Relaxed structures from a DFT study of these cases:
- an O vacancy with added NH near the interface of amorphous HfO2 on amorphous SiO2
- an O vacancy near the interface of amorphous HfO2 on amorphous SiO2

They can include metastable forms and reference structures, such as a clean host or a free molecule. Learned potentials proposed many of the starting structures, and made any amorphous part.

A periodic cell (HHf40NO149Si35, charge +1, net moment 1 μB), relaxed in HSE06:
226
Lattice="11 0 0 0 11 0 0 0 24.3671" pbc="T T T"
O 7.034 3.683 0.05
Si 7.979 2.363 0.171
Hf 8.035 7.343 0.153
Hf 3.31 10.769 0.225
O 0.77 8.743 0.535
O 1.188 3.253 0.569
O 7.016 1.256 0.922
Hf 4.32 7.61 0.901
O 9.299 2.795 1.051
Hf 10.591 4.622 1.149
O 6.239 8.008 1.205
O 1.634 0.262 1.267
O 9.016 8.705 1.412
Hf 10.817 10.393 1.37
O 8.721 5.815 1.48
Hf 7.267 10.086 1.489
O 3.979 0.902 1.868
O 3.455 9.292 1.868
O 9.012 0.142 1.978
Hf 2.216 2.096 2.078
O 0.655 5.863 2.294
O 4.17 3.391 2.526
O 3.445 6.716 2.477
Hf 5.65 1.964 2.693
O 0.168 1.404 2.909
O 5.837 10.808 2.926
O 7.38 3.013 2.962
O 0.206 9.118 2.984
Hf 9.248 1.884 3.095
O 9.825 4.117 3.213
Hf 7.91 4.961 3.211
Hf 1.639 7.627 3.239
O 7.544 9.156 3.316
O 1.524 3.457 3.418
Hf 9.338 8.295 3.428
Hf 3.727 10.464 3.498
O 5.995 5.516 3.623
Hf 4.027 5.097 3.671
O 2.543 1.011 3.919
Hf 0.402 4.982 4.327
O 8.35 6.675 4.317
O 8.201 0.603 4.369
O 10.929 7.103 4.414
O 2.767 8.769 4.462
O 5.367 1.702 4.63
O 2.207 5.983 4.593
Hf 6.678 10.133 4.853
Hf 1.135 1.984 5.004
O 10.014 2.338 5.172
O 4.689 10.191 5.215
O 3.911 3.907 5.326
O 9.303 9.088 5.329
O 7.662 4.435 5.424
O 6.166 8.203 5.459
O 4.507 6.312 5.565
O 0.301 0.179 5.705
Hf 6.575 6.255 5.669
O 1.301 3.885 5.824
O 10.199 5.298 6.022
Hf 9.219 0.355 6.088
Hf 4.146 8.388 6.132
Hf 9.865 7.305 6.231
Hf 4.48 2.225 6.343
O 2.459 1.657 6.619
Hf 9.094 3.635 6.564
Hf 2.784 5.17 6.58
O 7.321 10.676 6.698
O 8.075 6.786 7.055
O 0.493 8.062 7.133
O 8.408 1.849 7.167
Hf 0.844 10.101 7.252
O 2.791 9.714 7.361
O 4.91 0.586 7.539
O 3.214 7.025 7.471
O 5.947 2.904 7.602
O 9.835 10.348 7.788
O 3.458 3.708 7.942
O 5.104 8.777 7.895
O 0.055 3.061 8.031
O 1.287 5.539 8.012
O 5.862 5.783 8.098
Hf 6.794 1.002 8.23
Hf 1.875 2.268 8.499
O 8.846 4.274 8.478
O 0.933 0.48 8.716
Hf 1.714 7.439 8.78
Hf 4.045 10.359 8.941
Hf 7.825 6.047 8.951
Hf 5.148 4.029 9.248
Hf 10.867 4.659 9.22
O 9.834 6.53 9.229
Hf 4.933 7.386 9.32
O 3.366 1.302 9.526
O 0.466 8.962 9.594
O 6.125 10.475 9.584
O 8.463 1.129 9.662
O 3.223 8.505 9.674
O 6.964 7.623 9.796
Hf 10.144 10.838 9.755
O 3.848 5.8 9.942
O 6.003 2.227 10.064
O 6.919 4.636 10.192
O 1.438 3.575 10.285
O 1.116 6.293 10.475
Hf 8.014 2.921 10.581
O 9.111 9.292 10.662
O 9.88 3.728 10.887
Hf 10.451 7.685 10.875
Hf 7.094 9.376 10.945
O 4.025 3.663 11.041
O 10.868 0.945 11.182
O 5.161 8.357 11.293
O 3.937 10.611 11.271
Hf 4.232 1.691 11.405
Hf 2.643 5.111 11.455
O 8.999 6.606 11.829
Hf 0.324 2.677 11.869
Si 4.206 9.323 12.195
O 7.357 10.845 12.216
O 2.427 1.896 12.409
O 7.9 2.408 12.437
O 0.386 7.809 12.589
O 5.475 1.565 12.923
O 7.298 8.161 12.923
O 1.091 4.395 12.963
O 3.538 5.982 13.02
O 2.922 8.752 12.994
Si 7.034 1.178 13.05
Si 8.416 6.986 13.253
O 5.227 9.72 13.433
Si 1.802 1.385 13.841
O 0.369 2.103 13.822
O 1.565 10.809 13.78
O 7.72 5.787 14.073
Si 0.06 7.508 14.127
Si 6.245 8.665 14.075
O 9.681 4.126 14.296
O 9.455 7.704 14.272
Si 2.129 9.404 14.255
Si 0.29 4.486 14.427
Si 4.36 6.099 14.388
O 5.433 7.346 14.5
O 7.481 0.926 14.598
O 5.065 4.654 14.625
O 0.442 6.071 14.704
O 0.95 8.569 14.948
O 2.819 1.759 15.025
Si 8.429 4.762 15.116
O 7.123 9.378 15.252
O 3.179 9.641 15.465
O 7.242 3.833 15.749
Si 7.792 10.831 15.704
O 0.77 3.845 15.84
O 3.517 6.378 15.774
Si 5.634 3.94 15.962
O 9.34 10.881 16.189
O 4.995 2.479 16.253
O 9.11 5.523 16.368
Si 3.49 1.946 16.47
H 5.483 9.129 16.456
O 0.436 1.371 16.881
Si 3.349 9.977 17.001
O 7.024 0.178 17.098
Si 0.966 2.913 17.132
O 5.092 4.846 17.223
Si 4.18 6.186 17.237
N 5.043 9.615 17.232
O 3.432 0.541 17.288
Si 10.101 0.619 17.433
O 2.571 2.921 17.369
O 5.265 7.362 17.627
Si 8.952 5.7 17.951
O 2.53 9.066 18.006
O 9.224 1.777 18.172
O 7.57 6.423 18.242
Si 6.341 10.274 18.21
O 3.045 6.428 18.361
O 0.232 3.406 18.495
O 10.166 6.581 18.519
O 10.41 10.538 18.599
O 8.79 4.291 18.695
Si 6.465 7.407 18.738
O 7.061 8.916 18.665
Si 9.736 3.054 19.042
Si 2.622 7.835 19.08
O 5.902 0.152 19.453
O 1.197 7.662 19.727
Si 10.663 7.242 19.9
Si 9.876 10.201 20.102
O 5.942 7.018 20.202
O 3.707 8.316 20.188
O 9.849 8.598 20.25
O 8.37 10.757 20.312
O 9.62 2.81 20.646
Si 6.964 0.466 20.652
O 7.141 2.048 20.758
O 10.494 6.17 21.099
Si 4.722 7.496 21.164
O 10.838 10.915 21.184
Si 8.299 2.814 21.598
O 3.88 6.25 21.722
O 7.755 4.285 21.952
O 6.304 10.892 21.982
O 5.383 8.451 22.298
Si 0.402 0.34 22.636
O 0.97 1.872 22.585
O 1.019 7.526 22.608
O 5.179 4.217 22.672
Si 10.662 6.584 22.666
O 2.571 4.102 22.791
Si 3.851 5.118 22.902
O 1.704 10.29 22.925
O 8.487 2.021 23.013
Si 6.127 9.699 23.027
Si 6.675 4.616 23.128
O 9.408 7.437 23.14
Si 1.947 2.791 23.515
O 6.788 6.145 23.535
Si 1.571 8.699 23.534
O 10.787 5.343 23.7
O 7.504 9.333 23.784
O 10.431 0.047 23.856
O 3.163 8.632 23.851
O 3.083 1.787 24.087
O 3.922 5.918 24.291
O 5.261 10.268 24.28

A periodic cell (HHf40NO149Si35), relaxed in HSE06:
226
Lattice="11 0 0 0 11 0 0 0 24.3671" pbc="T T T"
O 7.01 3.665 0.024
Hf 8.017 7.349 0.127
Si 7.975 2.362 0.154
Hf 3.287 10.765 0.24
O 0.755 8.699 0.499
O 1.153 3.262 0.563
O 7.025 1.255 0.929
Hf 4.309 7.601 0.9
O 9.284 2.808 1.047
Hf 10.57 4.643 1.143
O 6.224 8.011 1.197
O 1.58 0.252 1.279
Hf 10.786 10.324 1.292
O 9.018 8.707 1.4
O 8.697 5.826 1.477
Hf 7.266 10.1 1.487
O 3.95 0.904 1.881
O 3.442 9.297 1.872
O 9.037 0.145 1.967
Hf 2.182 2.1 2.08
O 0.632 5.885 2.295
O 4.179 3.397 2.522
O 3.429 6.716 2.481
Hf 5.64 1.969 2.699
O 5.826 10.814 2.925
O 0.184 1.508 2.96
O 7.372 3.019 2.968
O 0.198 9.115 2.962
Hf 9.246 1.897 3.089
O 9.813 4.134 3.214
Hf 7.889 4.973 3.21
Hf 1.633 7.636 3.246
O 7.542 9.166 3.307
O 1.575 3.515 3.418
Hf 9.333 8.3 3.43
Hf 3.71 10.475 3.508
O 5.97 5.516 3.628
Hf 3.995 5.086 3.675
O 2.531 1.023 3.934
Hf 0.387 5.003 4.325
O 8.333 6.683 4.312
O 8.2 0.608 4.359
O 10.917 7.121 4.425
O 2.751 8.787 4.47
O 5.35 1.712 4.634
O 2.191 6.005 4.605
Hf 6.672 10.137 4.852
Hf 1.116 2.01 5.004
O 9.99 2.357 5.188
O 4.683 10.2 5.217
O 3.893 3.917 5.34
O 9.286 9.093 5.329
O 7.64 4.448 5.426
O 6.155 8.212 5.457
O 4.491 6.324 5.581
O 0.283 0.201 5.703
Hf 6.554 6.263 5.671
O 1.276 3.904 5.824
O 10.177 5.314 6.019
Hf 9.2 0.383 6.095
Hf 4.13 8.402 6.148
Hf 9.845 7.316 6.245
Hf 4.458 2.229 6.353
O 2.436 1.675 6.633
Hf 9.072 3.655 6.572
Hf 2.765 5.184 6.593
O 7.303 10.695 6.694
O 8.051 6.792 7.062
O 0.473 8.085 7.14
O 8.379 1.87 7.172
Hf 0.834 10.124 7.249
O 2.779 9.733 7.357
O 4.888 0.593 7.549
O 3.19 7.037 7.483
O 5.919 2.913 7.61
O 9.821 10.37 7.787
O 5.086 8.786 7.903
O 0.043 3.073 8.044
O 3.434 3.724 7.958
O 1.261 5.553 8.008
O 5.839 5.791 8.121
Hf 6.769 1.014 8.246
Hf 1.857 2.278 8.524
O 8.83 4.293 8.482
O 0.923 0.484 8.723
Hf 1.682 7.451 8.792
Hf 7.803 6.062 8.972
Hf 4.029 10.37 8.964
Hf 10.851 4.672 9.233
O 9.822 6.55 9.213
Hf 5.126 4.036 9.27
Hf 4.906 7.396 9.335
O 3.353 1.312 9.544
O 0.437 8.971 9.61
O 6.096 10.484 9.598
O 8.441 1.139 9.661
O 3.191 8.521 9.669
O 6.936 7.644 9.794
Hf 10.121 10.841 9.763
O 3.826 5.814 9.977
O 5.986 2.239 10.068
O 6.902 4.644 10.203
O 1.418 3.593 10.304
O 1.091 6.292 10.472
Hf 7.996 2.926 10.595
O 9.083 9.302 10.676
O 9.855 3.753 10.895
Hf 10.415 7.685 10.882
Hf 7.062 9.38 10.983
O 4.004 3.673 11.061
O 10.835 0.982 11.161
O 5.121 8.367 11.292
O 3.91 10.617 11.299
Hf 4.198 1.696 11.44
Hf 2.626 5.122 11.493
O 8.923 6.614 11.777
Hf 0.295 2.699 11.897
Si 4.179 9.323 12.227
O 7.344 10.875 12.205
O 2.385 1.923 12.413
O 7.893 2.423 12.448
O 0.362 7.724 12.586
O 5.47 1.583 12.925
O 7.25 8.165 12.919
O 1.029 4.415 13.008
O 2.894 8.736 13.005
Si 7.029 1.191 13.073
O 3.511 5.948 13.083
Si 8.352 6.969 13.22
O 5.215 9.722 13.443
O 1.543 10.794 13.706
Si 1.757 1.366 13.84
O 0.319 2.077 13.82
O 7.662 5.751 14.015
Si 0.022 7.497 14.136
Si 6.226 8.677 14.125
O 9.412 7.653 14.234
Si 2.097 9.411 14.268
O 9.655 4.187 14.422
Si 4.375 6.07 14.437
Si 0.267 4.521 14.496
O 5.425 7.332 14.483
O 7.486 0.931 14.602
O 5.07 4.614 14.639
O 0.44 6.099 14.787
O 0.868 8.61 14.917
O 2.778 1.722 15.011
Si 8.349 4.816 15.158
O 7.187 9.378 15.217
O 3.116 9.644 15.471
O 7.228 3.794 15.748
Si 7.802 10.827 15.716
O 0.762 3.839 15.877
O 3.615 6.337 15.866
Si 5.613 3.822 15.95
O 5.002 2.339 16.147
O 9.378 10.874 16.134
O 8.841 5.727 16.405
Si 3.488 1.862 16.452
O 0.462 1.346 16.848
H 5.243 8.583 16.965
Si 3.412 9.929 17.02
O 7.088 0.169 17.114
Si 1.01 2.87 17.139
O 3.366 0.508 17.304
O 2.615 2.904 17.328
O 5.024 4.603 17.261
Si 4.351 6.075 17.295
N 4.991 9.508 17.283
Si 10.14 0.564 17.396
O 5.679 6.989 17.533
Si 9.017 5.695 18.003
O 2.448 9.048 17.978
Si 6.273 10.192 18.094
O 9.282 1.689 18.201
O 3.307 6.505 18.442
O 0.311 3.314 18.537
O 8.873 4.188 18.517
O 10.379 6.431 18.451
O 10.46 10.464 18.542
O 7.136 8.893 18.571
O 7.878 6.443 18.814
Si 6.619 7.382 18.8
Si 9.79 2.989 19.02
Si 2.688 7.881 19.075
O 5.951 0.07 19.404
O 1.306 7.519 19.749
Si 10.76 7.154 19.847
Si 9.932 10.13 20.041
O 5.888 7.116 20.206
O 9.953 8.524 20.17
O 3.666 8.429 20.261
O 8.438 10.673 20.327
Si 7.009 0.381 20.575
O 9.627 2.828 20.634
O 7.187 1.969 20.71
O 10.5 6.128 21.082
O 10.901 10.864 21.126
Si 4.683 7.559 21.175
Si 8.293 2.776 21.564
O 3.858 6.286 21.729
O 7.715 4.239 21.912
O 6.342 10.855 21.937
O 5.362 8.443 22.366
Si 0.412 0.317 22.584
O 0.969 1.858 22.574
Si 10.645 6.585 22.634
O 1.008 7.522 22.576
O 5.153 4.228 22.651
O 2.553 4.107 22.796
Si 3.832 5.137 22.886
O 1.718 10.283 22.927
O 8.491 2.017 23.004
Si 6.116 9.72 23.021
Si 6.659 4.597 23.096
O 9.392 7.446 23.112
Si 1.923 2.794 23.515
O 6.805 6.121 23.52
Si 1.574 8.682 23.505
O 10.764 5.365 23.7
O 10.422 0.008 23.791
O 7.485 9.351 23.806
O 3.154 8.623 23.862
O 3.045 1.796 24.124
O 3.914 5.913 24.291
O 5.24 10.323 24.256

A periodic cell (HHf40NO149Si35, charge +2), relaxed in HSE06:
226
Lattice="11 0 0 0 11 0 0 0 24.3671" pbc="T T T"
O 7.016 3.684 0.049
Si 7.958 2.358 0.166
Hf 8.027 7.335 0.166
Hf 3.295 10.785 0.21
O 0.747 8.761 0.529
O 1.19 3.251 0.572
O 6.994 1.251 0.917
Hf 4.306 7.634 0.899
O 9.286 2.787 1.032
Hf 10.588 4.618 1.148
O 1.63 0.277 1.246
O 6.233 8.003 1.208
O 8.996 8.692 1.427
Hf 10.813 10.415 1.393
O 8.718 5.796 1.46
Hf 7.259 10.078 1.502
O 3.972 0.904 1.853
O 3.423 9.292 1.862
O 8.992 0.14 1.986
Hf 2.212 2.099 2.08
O 0.65 5.858 2.296
O 4.158 3.389 2.52
O 3.443 6.72 2.467
Hf 5.643 1.962 2.683
O 0.152 1.368 2.894
O 7.373 3.01 2.949
O 5.822 10.806 2.924
O 0.204 9.118 2.988
Hf 9.241 1.882 3.096
O 9.822 4.111 3.205
Hf 7.908 4.955 3.195
Hf 1.635 7.623 3.239
O 7.543 9.173 3.339
O 1.497 3.438 3.416
Hf 9.335 8.304 3.447
Hf 3.717 10.459 3.492
O 6 5.525 3.601
Hf 4.037 5.106 3.656
O 2.536 1.007 3.909
Hf 0.402 4.974 4.329
O 8.345 6.675 4.302
O 8.205 0.611 4.383
O 10.93 7.099 4.423
O 2.773 8.761 4.46
O 5.388 1.696 4.628
O 2.211 5.974 4.583
Hf 6.665 10.162 4.86
Hf 1.139 1.979 5.01
O 10.02 2.344 5.169
O 4.673 10.204 5.218
O 3.933 3.909 5.312
O 7.656 4.434 5.409
O 9.322 9.085 5.353
O 4.518 6.32 5.548
O 6.167 8.222 5.458
Hf 6.59 6.273 5.643
O 0.31 0.184 5.734
O 1.323 3.878 5.82
O 10.202 5.287 6.026
Hf 9.229 0.346 6.098
Hf 4.153 8.395 6.124
Hf 9.885 7.3 6.246
Hf 4.508 2.235 6.337
O 2.486 1.65 6.606
Hf 9.08 3.635 6.551
Hf 2.808 5.174 6.56
O 7.329 10.68 6.705
O 8.08 6.781 7.045
O 0.514 8.074 7.132
O 8.43 1.846 7.18
Hf 0.843 10.111 7.29
O 2.792 9.714 7.378
O 4.932 0.597 7.54
O 3.251 7.023 7.473
O 5.972 2.911 7.609
O 9.84 10.365 7.825
O 3.483 3.715 7.93
O 5.115 8.794 7.892
O 0.078 3.058 8.022
O 1.302 5.545 7.976
O 5.879 5.784 8.107
Hf 6.815 1.008 8.232
Hf 1.905 2.275 8.469
O 8.865 4.279 8.478
O 0.945 0.501 8.758
Hf 1.74 7.445 8.756
Hf 7.841 6.053 8.948
Hf 4.063 10.365 8.93
Hf 5.163 4.042 9.247
Hf 10.888 4.665 9.183
O 9.863 6.551 9.178
Hf 4.947 7.391 9.305
O 3.385 1.321 9.519
O 0.493 8.97 9.595
O 6.161 10.48 9.575
O 8.491 1.142 9.687
O 3.241 8.504 9.682
O 6.977 7.636 9.783
Hf 10.168 10.862 9.792
O 3.872 5.796 9.927
O 6.019 2.234 10.081
O 6.939 4.641 10.195
O 1.468 3.562 10.264
O 1.13 6.27 10.419
Hf 8.038 2.933 10.589
O 9.143 9.3 10.681
Hf 10.476 7.673 10.844
O 9.924 3.714 10.883
Hf 7.12 9.377 10.921
O 4.025 3.674 11.061
O 3.989 10.628 11.232
O 10.871 0.922 11.292
O 5.174 8.356 11.297
Hf 4.264 1.705 11.387
Hf 2.645 5.132 11.434
O 8.982 6.589 11.736
Hf 0.392 2.689 11.824
Si 4.203 9.34 12.163
O 7.344 10.819 12.248
O 7.908 2.398 12.442
O 2.461 1.824 12.45
O 0.442 7.631 12.55
O 5.476 1.565 12.936
O 1.163 4.388 12.908
O 7.329 8.133 12.908
O 2.857 8.882 12.935
Si 7.031 1.175 13.046
O 3.555 6.067 12.979
Si 8.445 6.933 13.186
O 5.205 9.685 13.437
Si 1.87 1.427 13.918
O 0.509 2.323 13.931
O 7.763 5.707 13.982
Si 6.263 8.646 14.025
O 1.469 10.874 13.98
Si 0.118 7.334 14.091
O 9.51 7.59 14.211
Si 2.075 9.419 14.249
Si 4.352 6.153 14.343
O 9.716 4.016 14.394
Si 0.373 4.261 14.435
O 5.485 7.327 14.528
O 7.462 0.937 14.609
O 4.986 4.695 14.665
O 0.475 5.902 14.694
O 0.964 8.463 14.888
O 2.938 1.738 15.085
Si 8.472 4.765 15.101
O 7.095 9.358 15.242
O 3.178 9.562 15.451
O 3.46 6.528 15.71
Si 7.73 10.825 15.698
O 7.234 3.93 15.789
O 0.901 3.805 15.94
Si 5.643 4.075 16.003
O 9.103 5.607 16.333
H 5.642 9.158 16.346
O 9.245 10.842 16.251
O 5.012 2.655 16.422
Si 3.603 1.89 16.539
O 0.39 1.299 16.886
O 6.839 0.119 17.042
Si 3.449 9.88 16.961
O 3.857 0.401 17.193
Si 0.989 2.805 17.193
O 5.143 5.141 17.206
Si 4.077 6.328 17.158
N 5.12 9.129 17.239
Si 10.042 0.594 17.46
O 2.576 2.649 17.519
O 5.224 7.745 17.62
Si 8.911 5.724 17.91
O 2.556 9.153 18.045
O 7.451 6.389 18.15
O 9.162 1.777 18.154
Si 6.316 10.215 18.218
O 3.075 6.564 18.363
O 0.222 3.327 18.529
O 10.033 6.669 18.544
O 8.793 4.311 18.641
O 10.343 10.53 18.64
O 7.173 8.933 18.694
Si 6.55 7.462 18.809
Si 9.697 3.046 19.029
Si 2.57 7.933 19.132
O 5.831 0.055 19.461
O 1.123 7.706 19.677
Si 10.594 7.275 19.927
O 5.855 7.042 20.156
Si 9.817 10.222 20.151
O 3.648 8.367 20.253
O 9.789 8.619 20.321
O 8.303 10.767 20.336
O 9.531 2.807 20.622
Si 6.887 0.453 20.668
O 7.049 2.037 20.736
O 10.483 6.175 21.097
Si 4.666 7.513 21.2
O 10.78 10.949 21.208
Si 8.216 2.803 21.582
O 3.848 6.24 21.702
O 7.687 4.279 21.929
O 6.226 10.888 21.997
O 5.393 8.433 22.301
O 0.935 1.891 22.587
O 0.999 7.545 22.593
Si 0.367 0.361 22.658
O 5.143 4.223 22.687
Si 10.655 6.585 22.675
O 2.537 4.114 22.785
Si 3.816 5.122 22.909
O 1.669 10.306 22.913
O 8.422 2.01 22.991
Si 6.642 4.62 23.138
O 9.389 7.425 23.139
Si 6.115 9.692 23.052
Si 1.931 2.794 23.51
O 6.769 6.15 23.53
Si 1.546 8.718 23.53
O 10.797 5.343 23.697
O 3.143 8.651 23.828
O 7.503 9.336 23.779
O 10.403 0.071 23.882
O 3.081 1.786 24.044
O 3.888 5.95 24.275
O 5.247 10.231 24.308
